First-principles data

## Ga4P3As (P-4m2), -0.8% biaxial strain in the (001) plane
SevenNet-l3i5 (machine-learned potential) results
lowest q = 0 optical phonon frequency ν_opt (minus sign if imaginary): 74.21 cm-1

## TiHfSi (P63/mmc), +1.2% biaxial strain in the (0001) plane
PBEsol results
lowest q = 0 optical phonon frequency ν_opt (minus sign if imaginary): 109.4 cm-1

## intermetallic Fe2CoMn (P4/mmm)
PET-OMat-S (machine-learned potential) results
lowest q = 0 optical phonon frequency ν_opt (minus sign if imaginary): 198.1 cm-1

## intermetallic PtPd2 (I4/mmm)
EAM (force field) results
lowest q = 0 optical phonon frequency ν_opt (minus sign if imaginary): 102.4 cm-1

## InAlN2 (P-6m2)
LDA results
lowest q = 0 optical phonon frequency ν_opt (minus sign if imaginary): -333.1 cm-1
mean high-frequency relative permittivity: 6.195

## lanthanum hexaboride (LaB6) (Pm-3m), at p = 10 GPa
PET-MAD-S 1.6 (machine-learned potential) results
lowest q = 0 optical phonon frequency ν_opt (minus sign if imaginary): 163.3 cm-1

## CuAu-I ordered Ga0.5In0.5As (P-4m2), (001) biaxial strain, ε = +1%
PET-OMat-S (machine-learned potential) results
lowest q = 0 optical phonon frequency ν_opt (minus sign if imaginary): 53.89 cm-1

## Bi2RuAlO6 (Fm-3m)
PET-OMat-S (machine-learned potential) results
lowest q = 0 optical phonon frequency ν_opt (minus sign if imaginary): -255.5 cm-1

## B2 ruthenium aluminide, (001) biaxial strain, ε = +1%
PBEsol results
lowest q = 0 optical phonon frequency ν_opt (minus sign if imaginary): 313.2 cm-1

## Ag2AsAuO4 (I-42m)
SevenNet-l3i5 (machine-learned potential) results
lowest q = 0 optical phonon frequency ν_opt (minus sign if imaginary): -98.63 cm-1

## AlAs6B5 (Amm2)
GFN1-xTB (tight binding) results
lowest q = 0 optical phonon frequency ν_opt (minus sign if imaginary): -267.7 cm-1

## ordered In0.25Ga0.25Al0.5Sb (P-4m2)
PET-OMAD-S+D3(BJ) (machine-learned potential) results
lowest q = 0 optical phonon frequency ν_opt (minus sign if imaginary): 39.88 cm-1

## intermetallic CoPt2Ni (Pmmm)
MACE-MPA-0 (machine-learned potential) results
lowest q = 0 optical phonon frequency ν_opt (minus sign if imaginary): 82.28 cm-1

## cuprite cuprous oxide
PET-OMat-S (machine-learned potential) results
lowest q = 0 optical phonon frequency ν_opt (minus sign if imaginary): 42.63 cm-1

## ordered CuAl0.5Ga0.5O2 (Imm2)
SevenNet-0 (machine-learned potential) results
lowest q = 0 optical phonon frequency ν_opt (minus sign if imaginary): 52.30 cm-1

## CuPt-ordered GaP0.5As0.5, uniaxially strained by +1% along [11-20]
PBE results
lowest q = 0 optical phonon frequency ν_opt (minus sign if imaginary): 68.89 cm-1